First-principles data

crystal; symmetry; method; remark; result; experimental value
rhombohedral cesium beryllium arsenide (Cs4BeAs2); R-3m; DFT (LDA); -; "mean electronic relative permittivity 5.543; long-wavelength refractive index (mean over directions) 2.354"; -
tetragonal Ba2AgSbO6; I4/m; DFT (LDA); doubtful; "mean electronic relative permittivity 7.916; long-wavelength refractive index (mean over directions) 2.813"; -
tetragonal ordered SrHf0.5Zr0.5O3; P4/m; DFT-PBEsol; -; "mean electronic relative permittivity 4.564; onset of strong absorption (10 per μm) 4.297 eV; reflectance at 589 nm 14.52 %; refractive index at 589 nm 2.231; extinction coefficient at 589 nm 0.000; refractive index at 193 nm 2.650"; -
Al5PSbAs3; Cm; DFT-PBEsol; doubtful; "mean electronic relative permittivity 9.982; long-wavelength refractive index (mean over directions) 3.159"; -
cubic ordered LiHf0.75Ti0.25RhPb; P-43m; EV93; doubtful; "mean electronic relative permittivity 20.00; long-wavelength refractive index (mean over directions) 4.473"; -
cubic ordered ZrAuAl0.25Ga0.75; P-43m; r²SCAN+D3(BJ)-ATM; doubtful; "mean electronic relative permittivity 19.56; long-wavelength refractive index (mean over directions) 4.423"; -
NaCl-type SrS; -; DFT-PBEsol; -; "mean electronic relative permittivity 4.848; long-wavelength refractive index (mean over directions) 2.202; birefringence (extraordinary less ordinary index) 0.000"; electronic permittivity = 4.36 (rock-salt), refractive index = 2.107 (at 589 nm, 298 K)
orthorhombic calcium lead tin oxide (CaPbSn2O6); Amm2; EV93; -; "mean electronic relative permittivity 4.459; long-wavelength refractive index (mean over directions) 2.112"; -
monoclinic Zn3Al3As2PS3; Cm; DFT-PBEsol; -; "mean electronic relative permittivity 7.539; long-wavelength refractive index (mean over directions) 2.746"; -
Mg3Lu2ScN3O3; C2/m; HLE16; -; "mean electronic relative permittivity 5.423; long-wavelength refractive index (mean over directions) 2.329"; -
monoclinic BeCd3SeTe3; Cm; DFT-PBEsol; doubtful; "mean electronic relative permittivity 8.283; long-wavelength refractive index (mean over directions) 2.878"; -
AgC2O2; P21/c; DFT-PBEsol; -; "mean electronic relative permittivity 4.633; long-wavelength refractive index (mean over directions) 2.153"; -